DFT results

With r2SCAN+rVV10//rev-vdW-DF2, we obtain for the surface reaction NH₃* → NH₂* + H* over Mo(321) in the presence of 1.8 adsorbed acac groups per nm² (1.67 nm² cell, acac: acetylacetonate) (remark: the same calculation in rev-vdW-DF2 missed its lab check on clean surfaces' barriers; the layer has a lower arrangement that the search missed) an activation energy (Ea) relative to the adsorbed reactant state of 0.61 eV and a reverse barrier height, Eb,rev, from products at infinite separation on the surface of 2.27 eV.